Task: estimate the MACE-MPA-0+D3(BJ) (machine-learned potential) result for rhombohedral NaBiZr$_2$O$_6$ (space group No. 146) ((10$\bar{1}$0) in-plane biaxial strain of +1%).
Answer: energy relative to the unstrained cell 1.713 meV/atom and mean in-plane stress, positive in tension 1.966 GPa